According to r2SCAN meta-GGA, Ba₂NbO₆Ta (Fm3̄m) has an average net Bader charge per Ba atom of 1.56 e, an average net Bader charge per Ta atom of 2.69 e, an average net Bader charge per Nb atom of 2.36 e and an average net Bader charge per O atom of -1.36 e.
According to r2SCAN+U, NaFe(SO4)F (C2/c) has an average net Bader charge per Na atom of 0.91 e, an average net Bader charge per Fe atom of 1.59 e, an average net Bader charge per S atom of 4.07 e, an average net Bader charge per O atom of -1.44 e and an average net Bader charge per F atom of -0.80 e.
According to r2SCAN meta-GGA, Au₅GeIn₄ (P1) has an average net Bader charge per Au atom of -0.68 e, an average net Bader charge per In atom of 0.74 e and an average net Bader charge per Ge atom of 0.44 e.
At the r2SCAN meta-GGA level, Co₆LaY (R3m) shows an average net Bader charge per La atom of 1.09 e, an average net Bader charge per Y atom of 1.62 e and an average net Bader charge per Co atom of -0.45 e.
At the r2SCAN+rVV10 level, CsKPtSe2 (Imm2) shows an average net Bader charge per Cs atom of 0.74 e, an average net Bader charge per K atom of 0.81 e, an average net Bader charge per Pt atom of -0.16 e and an average net Bader charge per Se atom of -0.70 e.
At the r2SCAN meta-GGA level, In₃O₇Sb (Cmcm) shows an average net Bader charge per In atom of 2.00 e, an average net Bader charge per Sb atom of 3.11 e and an average net Bader charge per O atom of -1.30 e.
At the r2SCAN meta-GGA level, Ga₃Ni₄Ti (P4/mmm) shows an average net Bader charge per Ti atom of 1.42 e, an average net Bader charge per Ni atom of -0.51 e and an average net Bader charge per Ga atom of 0.21 e.
At the r2SCAN meta-GGA level, PtSn₄Y (Cmcm) shows an average net Bader charge per Y atom of 1.60 e, an average net Bader charge per Pt atom of -1.26 e and an average net Bader charge per Sn atom of -0.08 e.